crystal & symmetry & system & theory & remark & result & experimental value \\
\hline
Co2AsTe2 & - & 2D sheet & PBEsol & - & DOS within ~0.4 eV of EF 0.575 states/eV per atom & - \\
Zr3Ge2 & P4/mbm & neutral Zr vacancy (6-fold site), 30-atom cell & LDA & - & DOS within ~0.4 eV of EF 0.741 states/eV per atom & - \\
HfZrSi4 & P-1, no. 2 & - & WC & - & DOS within ~0.4 eV of EF 0.294 states/eV per atom & - \\
Ca2LaIn9 & P4/mmm & Hg substituting for In (site 4 of 4), 1 in 18 & BEEF-vdW & - & DOS within ~0.4 eV of EF 0.528 states/eV per atom & - \\
TaTiCo3Ru3 & Pm, no. 6 & - & r²SCAN & - & DOS within ~0.4 eV of EF 1.151 states/eV per atom; ΔE_mix vs. Pmm2 TaTiCo6 and Pmm2 TaTiRu6 75.67 meV per atom & - \\
EuHgSnS4 & Ama2, no. 40 & neutral Sn-on-Hg antisite defect, periodic cell with 28 atoms & PBEsol & - & DOS within ~0.4 eV of EF 1.327 states/eV per atom; spin polarization P close to the Fermi level 90.26 %; net magnetic moment of the simulation cell (spin only) 27.58 μB; largest single-site spin moment (m_max) 6.740 μB & - \\
WNi3 & Pm-3n, no. 223 & Pt replacing Ni, 16.7% Pt doping & AM05 & - & DOS within ~0.4 eV of EF 0.420 states/eV per atom & - \\
Ba3Pt4Sn4 & I-43m & Sb substituting for Sn, 25% Sb & PBEsol & - & DOS within ~0.4 eV of EF 0.547 states/eV per atom & - \\
Mn8Co4Si3Ge & P-43m & - & r²SCAN & doubtful & DOS within ~0.4 eV of EF 0.487 states/eV per atom; spin polarization P close to the Fermi level 85.00 %; largest single-site spin moment (m_max) 3.296 μB & - \\
YZnNiGe2 & I-4m2, no. 119 & Zr replacing Y, 1 of 5 replaced & r²SCAN & - & DOS within ~0.4 eV of EF 0.234 states/eV per atom & - \\
Zr4Mo4CN7 & Pm & - & WC & - & DOS within ~0.4 eV of EF 0.417 states/eV per atom & - \\
Ag5Cu4 & R3, no. 146 & Cd replacing Ag (site 1 of 3), 1 of 20 replaced & r2SCAN+SOC & - & DOS within ~0.4 eV of EF 0.270 states/eV per atom & - \\
Y4Sn3Si5 & C2, no. 5 & - & HSE06 & - & DOS within ~0.4 eV of EF 0.341 states/eV per atom & - \\
Hf3ZrO & P1, no. 1 & C replacing O (next to 5 Hf and 1 Zr), 1 of 6 replaced & GAM & - & DOS within ~0.4 eV of EF 0.615 states/eV per atom & - \\
Ti6Ni7Al16 & Fm-3m & Cd substituting for Al (12-fold site), 1 in 16 & r2SCAN+rVV10 & - & DOS within ~0.4 eV of EF 0.399 states/eV per atom & - \\
TiAl3-type VPt3 & - & - & BEEF-vdW & - & DOS within ~0.4 eV of EF 0.953 states/eV per atom; spin polarization P close to the Fermi level 24.03 %; largest single-site spin moment (m_max) 0.669 μB & VPt3 (phase not stated): ordered moment = 1 μB (for V, 1.7 K, atomically ordered) \\
Sc8SnSb5 & I-4, no. 82 & - & optPBE-vdW & - & DOS within ~0.4 eV of EF 0.961 states/eV per atom & - \\
GeSi15 & R3, no. 146 & Sb replacing Si (site 5 of 7), 1 of 30 replaced & r2SCAN+SOC & - & DOS within ~0.4 eV of EF 0.179 states/eV per atom & - \\
W2Ru3Ir3 & Pm & neutral W-on-Ir antisite (site 1 of 3), 32-atom cell & r2SCAN+D3(BJ)-ATM & - & DOS within ~0.4 eV of EF 0.583 states/eV per atom & - \\
V2W & I4/mmm, no. 139 & neutral O in an interstitial position, periodic cell with 27 atoms & r2SCAN-L & - & DOS within ~0.4 eV of EF 0.971 states/eV per atom & - \\
ZrNi12 & I4/mmm, no. 139 & neutral Zr-on-Ni antisite defect (10-fold site), periodic cell with 26 atoms & r²SCAN & - & DOS within ~0.4 eV of EF 1.127 states/eV per atom; spin polarization P close to the Fermi level -52.81 %; net magnetic moment of the simulation cell (spin only) 8.948 μB; largest single-site spin moment (m_max) 0.675 μB & - \\
ScCu6Si2 & P4/mmm, no. 123 & Hf replacing Sc, 1 of 4 replaced & r2SCAN+SOC & - & DOS within ~0.4 eV of EF 0.323 states/eV per atom & - \\
YPt2Cu & P4/mmm, no. 123 & neutral H in an interstitial position, periodic cell with 32 atoms & r2SCAN+D3(BJ) & - & DOS within ~0.4 eV of EF 0.188 states/eV per atom & - \\
TaNbW2 & F-43m & Zr substituting for Nb, 1 in 8 & r2SCAN+SOC & - & DOS within ~0.4 eV of EF 0.736 states/eV per atom & - \\